Simulation summary

When the reaction ZnEt2 → ZnEt* + Et* (dissociative adsorption) on clean InP(110) (surface cell area 1.47 nm²) is calculated with r²SCAN+rVV10, the length of the new Zn-P bond in the product is 2.22 Å and the length of the new C-In bond in the product is 2.19 Å.